DFT results

alpha-tetraphosphorus trisulfide diiodide / r2SCAN+rVV10 / per-atom electron population of the occupied P(3p) states 3.1 / per-atom electron population of the occupied S(3p) states 4.3 / per-atom electron population of the occupied I(5p) states 5.1 / normalized first moment of the occupied I 5p projected density of states about the VBM -1.81 eV
YMg2GaGe2 [Pmc2_1, No. 26] / r2SCAN / cell volume per atom 20.3 Å3/atom
ScSbO3 [C2/c, No. 15] / HSE06 / theoretical smallest direct band-gap energy E_g,dir 4.19 eV / theoretical E_g (with SOC) 4.10 eV / theoretical lowest direct energy gap with spin–orbit effects 4.17 eV
Co2FeAl [P4/mmm, No. 123] / r2SCAN (remark: metallic, and in good metals electrons carry most of the heat) / κ_e at 300 K (Wiedemann–Franz, PBEsol) 81 W/m·K / B/G 1.66 / longitudinal sound velocity v_L 7.01 km s⁻¹ / transverse sound velocity 4.06 km s⁻¹ / average sound velocity 4.50 km s⁻¹ / T_D 595 K / theoretical minimum κ_L 1.7 W/m·K
KHgOCl [Pmma, No. 51] / r2SCAN+rVV10 / minimum mercury–oxygen bond distance d_min 2.01 Å / minimum potassium–oxygen bond distance d_min 2.61 Å / minimum potassium–chlorine bond distance d_min 3.09 Å
MnNb3(PO4)6 [P1, No. 1] / r2SCAN+U / incompressibility 61 GPa
CaPtSn [P-62m, No. 189] / r2SCAN / Fermi-level density of states 0.40 per eV per atom
La4IrPTe2 [P2/m] / r2SCAN+rVV10 / mean Bader charge on lanthanum atoms 1.58 e / mean Bader charge on iridium atoms -1.95 e / mean Bader charge on phosphorus atoms -1.79 e / mean Bader charge on tellurium atoms -1.28 e
AlVO3 [P1, No. 1] / r2SCAN+U shifted to the HSE06 gap / refractive index in the long-wavelength limit 1.95 / electronic contribution to the dielectric constant 3.81 / real part of the complex refractive index at 589 nm 2.02 / long-wavelength birefringence 0.121 / birefringence at a wavelength of 589 nm 0.194 / direct absorption onset at α = 1 μm⁻¹ 2.81 eV
RbCrGeS3 [P21/m] / r2SCAN / J_s 0.24 T
V2Te9 [C2/c, No. 15] / r2SCAN+rVV10 / magnitude of m_s(V) with SOC 1.53 μ_B
VRuIr6 [P4/mmm, No. 123] / r2SCAN / maximum ρλ over the transport axes 7.00 ×10⁻¹⁶ Ω m²